Crystal, Space group, Method, Atomic volume [A^3/atom]
Mg3STe2, Imm2, PET-OMat-S+D3(BJ) (machine-learned potential), 28.9
Pd4AuIn3, P4/mmm, GGA-PBEsol, 16.8
ScZr2Bi, Cmcm, PET-OMat-S (machine-learned potential), 24.6
Sn2Rh6Ti3Ge, "Immm, no. 71", optB88-vdW, 15.4
Mg2Cd4S4TeSe, Cm, r²SCAN-L, 26.6
Ti2VSi2Ge, Cmmm, PET-OMat-S (machine-learned potential), 14.6
RhSbO4, "I41md, no. 109", MACE-MPA-0 (machine-learned potential), 11.8
Cu3SrGe2, "C2/m, no. 12", MACE-MPA-0 (machine-learned potential), 18.2
Cu2InAlSe4, I-42m, PET-OMat-S (machine-learned potential), 23.7
HfIn2SiO7, "Cm, no. 8", HSE, 13.6
TaTe3, "P21/m, no. 11", r²SCAN+D3(BJ), 27.5
MgSnSi2O6, C2/c, HSE, 13.4